First-principles data

reaction Mo(C6H6)(CO)3* → Mo(cyclo[CCHCHCHCHCH])(CO)3* + H* on Mo(110) precovered with 11.4 O per nm², simulation cell of 1.75 nm² in the surface plane
functional: optB88-vdW//rev-vdW-DF2
remark: the same calculation in rev-vdW-DF2 missed its lab check on clean surfaces' barriers; the layer has a lower arrangement that the search missed; the layer rearranges into a higher form than its reference, and a lower one may exist
reverse activation energy relative to the separately adsorbed products: 1.46 eV
apparent activation energy relative to the gas-phase reactant: 0.13 eV